First-principles data

Calculations on Mg₃Au₂Ga (P4/mmm, #123) with r2SCAN yield an elastic tensor component C11 of 93.4 GPa, an elastic tensor component C12 of 69.5 GPa, an elastic tensor component C13 of 69.1 GPa, an elastic tensor component C33 of 76.3 GPa, an elastic tensor component C44 of 49.4 GPa and an elastic tensor component C66 of 46.1 GPa.
With r2SCAN, we obtain for RbPtIrO₆ (P312, #149) a Rb 4p orbital occupancy per atom of 6.0, a barycentre of the filled part of the Rb 4p band referenced to the valence band edge Ev of -9.28 eV, a Pt 5d orbital occupancy per atom of 7.3, a barycentre of the filled part of the Pt 5d band referenced to the valence band edge Ev of -4.70 eV, an Ir 5d orbital occupancy per atom of 6.1 and a barycentre of the filled part of the Ir 5d band referenced to the valence band edge Ev of -4.99 eV.
Calculations on CeRhAsN (P4/nmm, #129) with r2SCAN yield an intensity reflection coefficient at 450 nm of 38 %, an intensity reflection coefficient at 550 nm of 47 %, an intensity reflection coefficient at 633 nm of 47 % and an intensity reflection coefficient at 650 nm of 46 %.
Calculations on Sr2Rh3PtSb4 (P-4m2) with r2SCAN yield a N_4d(EF) of Sr in states/(eV·Sr atom) of 0.37, a N_4d(EF) of Rh in states/(eV·Rh atom) of 0.60, a N_5d(EF) of Pt in states/(eV·Pt atom) of 0.40, a N_5s(EF) of Sb in states/(eV·Sb atom) of 0.042 and a N_5p(EF) of Sb in states/(eV·Sb atom) of 0.39.
Calculations on PrZn5 (P6/mmm) with r2SCAN yield a worst-axis resistivity scaling figure of merit ρ0 × λ of 19.2 ×10⁻¹⁶ Ω m².
With r2SCAN, we obtain for W₂RhIr (Pmm2, #25) a zz component of the Rh electric-field-gradient tensor in its principal axis system of 4.05 ×10²¹ V/m² and an EFG asymmetry parameter η at the Rh site of 0.71.
Calculations on TaMo₅ (Cmmm, #65) with r2SCAN yield a worst-axis resistivity scaling figure of merit ρ0 × λ of 9.13 ×10⁻¹⁶ Ω m².
Calculations on 6H-BaTcO₃ with r2SCAN yield a calculated band-gap energy of 1.54 eV.
With r2SCAN, we obtain for Nb₅Si₃ (I4/mcm, #140) a Nb 4d orbital occupancy per atom of 4.3, a normalized first moment of the occupied Nb 4d projected density of states about EF of -2.61 eV, a Si 3p orbital occupancy per atom of 2.8 and a normalized first moment of the occupied Si 3p projected density of states about EF of -3.88 eV.
With r2SCAN, we obtain for WMnAl (I4mm, #107) a mean atoms-in-molecules (AIM) basin volume for W of 19.8 Å³, a mean atoms-in-molecules (AIM) basin volume for Mn of 13.4 Å³ and a mean atoms-in-molecules (AIM) basin volume for Al of 7.1 Å³.
Calculations on YbTcSi₂O₇ (C2, #5) with r2SCAN yield a me*[010] of 17 mₑ and an effective mass of electrons at an angle of 19° to [101] of 22 mₑ.
Calculations on CaFe₆Ge₆ (P6/mmm, #191) with r2SCAN yield a ΔHf of -0.15 eV/atom.
Calculations on Cu₂MgO₄ (R3m, #160) with r2SCAN yield a ratio of bulk to shear moduli (K/G) of 3.06, a speed of longitudinal sound waves of 6.94 km/s, a S-wave velocity VS of 3.31 km/s, an average sound velocity of 3.72 km/s, a Debye characteristic temperature of 513 K and a minimum lattice contribution to the thermal conductivity of 1.6 W m-1 K-1.
Calculations on Dy2Ti2O7 (Fd-3m) with r²SCAN shifted to the HSE06 gap yield a direct absorption edge (α = 10 μm⁻¹) of 4.74 eV, an absorption coefficient at 589 nm from direct transitions of 0.00 per μm and a limiting efficiency of a 0.5-micrometre-thick solar cell based on the direct absorption spectrum of 0.0 %.
Calculations on CaMgPt2Ga4 (Amm2) with r2SCAN yield a zz component of the Ca electric-field-gradient tensor in its principal axis system of 3.58 ×10²¹ V/m², an EFG asymmetry parameter η at the Ca site of 0.88, a magnitude of CQ(Ca) of 3.53 MHz, a frequency of the uppermost Ca NQR line of 0.694 MHz, a zz component of the Mg electric-field-gradient tensor in its principal axis system of 1.82 ×10²¹ V/m² and an EFG asymmetry parameter η at the Mg site of 0.92.
Calculations on Y₂RuGa₂ (C2/m, #12) with r2SCAN yield a volume-normalised absorption cross-section of a small spherical particle in water over 400–700 nm of 20 μm²/μm³ and a volume-normalised absorption cross-section of a small spherical particle in water over 700–1350 nm of 5.5 μm²/μm³.